Simulation summary

La$_3$Ga$_2$Al$_4$ (C2/m, #12) by r2SCAN => interband ε2 (0.5 eV) 13, interband ε2 (0.75 eV) 12, interband ε2 (1 eV) 15, interband ε2 (1.25 eV) 21, interband ε2 (1.5 eV) 20, interband ε2 (2 eV) 16
Nb2P5 (Pnma) by r2SCAN => interband ε2 (0.5 eV) 34, interband ε2 (0.75 eV) 16, interband ε2 (1 eV) 12, interband ε2 (1.25 eV) 12, interband ε2 (1.5 eV) 12, interband ε2 (2 eV) 15
Ir$_5$Sn$_6$Bi (I4mm, #107) by r2SCAN => interband ε2 (3 eV) 18, interband ε2 (5 eV) 14
Y$_3$Ru$_2$Ga$_3$ (Cmcm, #63) by r2SCAN => interband ε2 (0.5 eV) 60, interband ε2 (0.75 eV) 38, interband ε2 (1 eV) 32, interband ε2 (1.25 eV) 29, interband ε2 (1.5 eV) 28, interband ε2 (2 eV) 21